Within r²SCAN+rVV10, the rubidium thallium gallium telluride RbTlGa2Te3 (#10) is found to have a magnetic moment of 0.00 μB/atom.
Within DFT (r2SCAN), K2SiS4 (P-1) is found to have a bulk modulus of 19 GPa.
Within r²SCANh, Ga4Al6BiSb7As2 (#1) is found to have a volume of 27.8 Å³/atom.
the zinc manganese fluoride Zn2MnF6 (#87) was studied in r²SCAN+U, where its density equals 4.15 g/cm³ and its energy above competing phases equals 37 meV/atom.